DFT results

MoVO2 (space group Pc) | r2SCAN+U | crystallographic density Dx: 5.89 g cm⁻³ | decomposition energy ΔEd (compound minus competing phases): 243 meV per atom
SrCaO4 (space group P2/c) | r²SCAN | crystallographic density Dx: 4.02 g cm⁻³ | decomposition energy ΔEd (compound minus competing phases): 10 meV per atom | energy of cohesion: 4.66 eV per atom
Sn4As3 (space group R-3m) | r2SCAN+rVV10 | crystallographic density Dx: 6.66 g cm⁻³ | energy of cohesion: 3.38 eV per atom | density of states at the Fermi energy: 0.256 per eV per atom
ZrTe2O8 (space group P21), ISPIN = 1 | r²SCAN | crystallographic density Dx: 6.00 g cm⁻³ | energy of cohesion: 4.66 eV per atom
Bi2Sn2O7 (bismuth pyrostannate) (space group Cc) | r²SCAN | crystallographic density Dx: 8.24 g cm⁻³ | decomposition energy ΔEd (compound minus competing phases): -32 meV per atom | energy of cohesion: 4.42 eV per atom
Rh2W3SiC (space group Fd-3m) | r²SCAN | crystallographic density Dx: 14.43 g cm⁻³ | decomposition energy ΔEd (compound minus competing phases): 164 meV per atom | energy of cohesion: 6.94 eV per atom | density of states at the Fermi energy: 0.76 per eV per atom
VKN2 (space group I-42d) | r2SCAN+rVV10 | crystallographic density Dx: 3.13 g cm⁻³ | energy of cohesion: 4.84 eV per atom
SnMgLi2S4 (space group Pc) | r2SCAN+rVV10 | crystallographic density Dx: 2.69 g cm⁻³ | decomposition energy ΔEd (compound minus competing phases): 5 meV per atom | energy of cohesion: 3.82 eV per atom
BaCN2 (barium cyanamide) (space group R-3m) | r2SCAN+rVV10 | crystallographic density Dx: 3.65 g cm⁻³ | decomposition energy ΔEd (compound minus competing phases): 40 meV per atom | energy of cohesion: 5.83 eV per atom [lab value: BaCN2 (orthorhombic, Pn21a or Pnma): density = 3.11 g/cm³ (single crystal, X-ray density, X-ray diffraction)]
TaZr2LiC2O2 (space group R-3m) | GGA-PBEsol | crystallographic density Dx: 7.87 g cm⁻³ | decomposition energy ΔEd (compound minus competing phases): 7 meV per atom | density of states at the Fermi energy: 0.15 per eV per atom
FrPrF4 (space group Pnma) | r2SCAN+rVV10 | crystallographic density Dx: 6.79 g cm⁻³ | decomposition energy ΔEd (compound minus competing phases): -9 meV per atom
BeCdS2 (space group I-42d) | r2SCAN+rVV10 | crystallographic density Dx: 4.09 g cm⁻³ | decomposition energy ΔEd (compound minus competing phases): 29 meV per atom | energy of cohesion: 3.82 eV per atom